Si(C)-Ti(Si) in 4H-silicon carbide (space group P63mc, hexagonal) (4H polytype, charge +3, spin 1/2, on the quasi-cubic site of C and the quasi-cubic site of Si, about Cs symmetry, nucleus: Si with 3 C at 1.87 to 1.91 Å, 2.65 Å from the atom with the most spin, mean of 2 alike) was studied in DD-PBE0 on HSE06 geometries (remark: the ground state is unsure), where its net spin within the atom's Voronoi cell equals 0.104 electrons.
S on O's site next to W on Hf's site in monoclinic HfO2 (space group P21/c) (charge +1, spin 1/2, on the O site with 4 Hf at a mean 2.20 Å, about C1 symmetry, nucleus: Hf with 7 O at 2.03 to 2.25 Å, 3.27 Å from the atom with the most spin, mean of 2 alike) was studied in PBEsol on HSE06 geometries, where its net spin within the atom's Voronoi cell equals 0.009 electrons.